Computed values

[ωB97M-V/SMD//B3LYP-D4 with no outer waters] aqueous equilibrium [Mn(H2O)6]²⁺ + C10H12N2O8⁴⁻ ⇌ [Mn(C10H12N2O8)(H2O)]²⁻ + 5 H2O, ligand, in any protonation state: ethylenediaminetetraacetate (remark: this method missed its lab check; the method's mean absolute error on like measurements is 9.3 log units): log10 K_assoc at T = 25 °C = 40.9, standard reaction free energy ΔG° at 25 °C = -233.7 kJ/mol
[HSE06] molybdenite (molybdenum disulfide) in #194, Co interstitial (remark: a lower state may be missing; this method missed its lab check): q_min (lowest stable charge state) = 0.00 e
[optB88-vdW//rev-vdW-DF2] CCHCHC* → CHCHC* + C* on Al-terminated Ni2Al3(10-11) (remark: the same calculation in rev-vdW-DF2 missed its lab check): barrier height from the adsorbed reactant to the transition state = 1.37 eV
[r2SCAN] a-Ga-Zn-O (cation ratio Ga:Zn = 1:2), Zn atom (bonded to 4 O and 1 H; to 4 O without the defect; 1.85 Å from the defect) at an O vacancy with one H 2.8 Å away (charge -1; as H on metal; the missing O was bonded to 3 Ga; the metals nearest to the vacant site are Ga at 1.5 Å, Ga at 1.6 Å, Ga at 2.5 Å, Zn at 3.3 Å and Zn at 3.7 Å) (remark: such values missed their lab check; a learned potential made the glass; metals trap two of the electrons, and in HSE06 such forms are almost never as stable as charge +1): nuclear quadrupole coupling constant C_Q of ⁶⁷Zn = 15.6 MHz, asymmetry ηQ of the quadrupole coupling tensor = 0.48
[r²SCAN on HSE06 geometries] gallium nitride (GaN), S–Mn defect pair (S(N)–Mn(Ga)), charge +1, spin 2, about Cs symmetry, nucleus: Ga with 4 N at 1.94 to 1.98 Å, 3.13 Å from the atom with the most spin, mean of 2 alike: spin density integrated over the atom's Voronoi cell = 0.005 electrons
[transition-state theory on r²SCAN+rVV10] alpha-cristobalite SiO2 (101) surface bearing 4.9 F per square nanometre, ligand transfer F* + HBr → Br* + HF, which hands Br to a top Si atom (originally bonded to 3 O and 1 F), 1.63 nm² surface cell (remark: this method missed its lab check on barriers): log10(rate/s⁻¹) per free site, from the gas at 1 Torr and 150 °C = -16.4, log10(rate/s⁻¹) per free site, from the gas at 1 Torr and 250 °C = -12.7, log10(rate/s⁻¹) per free site, from the gas at 1 Torr and 350 °C = -10.3, log10 of the surface reaction rate constant in s⁻¹ at 150 °C, from the adsorbed state = -9.8, log10 of the surface reaction rate constant in s⁻¹ at 250 °C, from the adsorbed state = -5.8, log10 of the surface reaction rate constant in s⁻¹ at 350 °C, from the adsorbed state = -3.1
[r2SCAN] monoclinic hafnium oxide, Si–Si defect pair (Si(Hf)–Si(Hf)), total spin moment of 1 μB in the +1 charge state and 0 μB in the 0 charge state: mass-weighted displacement ΔQ between charge states +1 and 0 = 3.12 amu^½ Å, largest single-atom relaxation between charge states +1 and 0 = 0.20 Å
[r2SCAN] InGaZnO4 (amorphous, low density, 4.75 g/cm³), O atom (bonded to 2 In and 1 Zn; 3.38 Å from the defect) at an O vacancy with one H 4.1 Å away (charge +1; as H on metal; the missing O was bonded to 2 Ga and 1 Zn; the metals nearest to the vacant site are Zn at 2.0 Å, Ga at 2.5 Å, Ga at 3.3 Å, In at 3.6 Å and In at 3.7 Å) (remark: such values missed their lab check; a learned potential made the glass; includes a lasting rearrangement of the glass): ¹⁷O quadrupole coupling constant (C_Q) = 5.17 MHz, asymmetry ηQ of the quadrupole coupling tensor = 0.46
[transition-state theory on r²SCAN+rVV10] single adatom of Bi on a one-layer-thick WS2 sheet (remark: this method missed its lab check on barriers; the prefactor is assumed, and may be tenfold off; only a scale, as the barrier is under 3 kT): Γ_hop per path in the easiest direction at 25 °C = 3.5e+12 s⁻¹, Γ_hop per path in the easiest direction at 100 °C = 4.9e+12 s⁻¹, Γ_hop per path in the easiest direction at 250 °C = 7.8e+12 s⁻¹, Γ_hop per path in the easiest direction at 400 °C = 1.1e+13 s⁻¹
[HSE06 (partly with r²SCAN force constants) + T-matrix and Boltzmann transport] C in Fd-3m, Ir on C's site, charge -1, no free-carrier scattering, 1e20 defects/cm³ (remark: the same calculation in r2SCAN missed its lab check on dopants that give free carriers; from a small supercell, whose images affect the defect strongly; the force constants are rough): mean phonon relaxation rate due to defect scattering at 4 THz = 120 ns⁻¹, mean phonon relaxation rate due to defect scattering at 6 THz = 220 ns⁻¹, mean phonon relaxation rate due to defect scattering at 8 THz = 79 ns⁻¹, mean phonon relaxation rate due to defect scattering at 12 THz = 110 ns⁻¹, mean phonon relaxation rate due to defect scattering at 16 THz = 160 ns⁻¹, mean phonon relaxation rate due to defect scattering at 24 THz = 130 ns⁻¹
[HSE06] monoclinic zirconia in #14, Tc substitutional on Zr, total spin moment of 2 μB in the +1 charge state and 3 μB in the 0 charge state (remark: the host also self-traps holes; from an extrapolated curve; such barriers missed their lab check, and real ones can be far lower): ΔEb for hole capture, q = 0 (classical, from potential energy curves along the configuration coordinate) = 0.15 eV
[r2SCAN] H interstitial in amorphous In-Sn-Zn-O (In:Sn:Zn = 1:1:1), avg. over sites (remark: a learned potential made the glass; not checked against measurements; the RPA puts such levels lower in energy; some of its traps are shallow in r2SCAN, and may ionise in a larger cell): Ec − ε(+/−) = -1.08 eV, +1/-1 defect level depth below the conduction band edge (positive = below EC), after any hop to a lower-energy site in each charge state = -1.12 eV
[rev-vdW-DF2] interstitial O in the subsurface of Ni/Si-terminated NiSi(010), lattice axes b < a < c, O coverage 5.2 nm⁻² (3 atoms per cell), most weakly bound adatom in its most stable site between 2.15 and 4.3 Å deep, other adatoms remaining on the surface (remark: metastable, as a structure with a displaced host atom lies lower): vibrational wavenumber of O in the frozen host (lowest of its three modes) = 245 cm^-1, middle of the three vibrational frequencies of O (host atoms fixed) = 369 cm^-1, highest of three vibrational eigenfrequencies with only the O atom free to move = 555 cm^-1
[rev-vdW-DF2] the reaction 7 AlH3(N(CH3)3)(g) + ZrF4(g) → ZrAl3(s) + 4 AlH2F(g) + 7 N(CH3)3(g) + 13/2 H2(g) (remark: this method missed its lab check, putting depositions too far uphill): electronic energy change of the reaction, ΔE = 2.78 eV, ΔG_rxn (200 °C, each gas at 1 bar) = -3.67 eV, ΔG_rxn (300 °C, each gas at 1 bar) = -4.89 eV, ΔG_rxn (400 °C, each gas at 1 bar) = -6.12 eV
[HSE06 (partly with r²SCAN force constants) + T-matrix and Boltzmann transport] indium phosphide (InP), K substitutional on In, q = -2, K relaxed off-site, no electron–phonon scattering, defect density 1e20 cm⁻³ (remark: the same calculation in r2SCAN missed its lab check on dopants that give free carriers; the defect's scattering is probably a little low): lattice thermal conductivity at room temperature with a boundary scattering length of 20 nm = 3.31 W m⁻¹ K⁻¹, lattice thermal conductivity at room temperature with a boundary scattering length of 100 nm = 6.18 W m⁻¹ K⁻¹, lattice thermal conductivity at room temperature with a boundary scattering length of 1000 nm = 10.2 W m⁻¹ K⁻¹
[LAK on r²SCAN geometries] a-Ga-Zn-O (cation ratio Ga:Zn = 2:1), O atom (bonded to 3 Ga and 1 Zn; to 2 Ga and 1 Zn without the defect; 2.67 Å from the defect) at an O vacancy with one H 2.2 Å away (charge -1; as H on metal; the missing O was bonded to 2 Ga and 1 Zn; the metals nearest to the vacant site are Ga at 1.2 Å, Zn at 1.9 Å, Ga at 2.4 Å, Ga at 2.7 Å and Zn at 3.1 Å) (remark: such values missed their lab check; a learned potential made the glass; metals trap two of the electrons): ¹⁷O quadrupole coupling constant (C_Q) = 2.21 MHz